First-principles data

We ran HSE06 on free-standing monolayer GaSe and found that its theoretical bandgap is 2.85 eV.